Computed values

triclinic NO$_{2}$ in P-1, #2, P = 4.5 GPa; r2SCAN+D3(BJ); polycrystalline shear modulus in the Voigt-Reuss-Hill approximation: 13.02 GPa; Young's modulus (Voigt–Reuss–Hill average): 35.18 GPa; polycrystalline Poisson's ratio ν (Hill average): 0.351
orthorhombic Fe$_{5}$B$_{2}$ in Cmmm, #65; SevenNet-0 (machine-learned potential); polycrystalline shear modulus in the Voigt-Reuss-Hill approximation: 83.96 GPa; Young's modulus (Voigt–Reuss–Hill average): 225.6 GPa; polycrystalline Poisson's ratio ν (Hill average): 0.343; longitudinal sound speed in the polycrystalline material: 6.946 km s⁻¹; isotropic aggregate V$_{S}$: 3.394 km s⁻¹; elastic Debye temperature θ$_{D}$: 530.6 K